band alignment in DD-RSH-CAM (as a correction to r2SCAN) run on Mg3Te2Se (Cc), (010) surface, against: CdTe finished: DD-RSH-CAM Ec − Ec(CdTe) = 1.07 eV, DD-RSH-CAM barrier height Φh for holes coming from CdTe = 0.90 eV, DD-RSH-CAM limiting barrier height for carriers from CdTe = 0.90 eV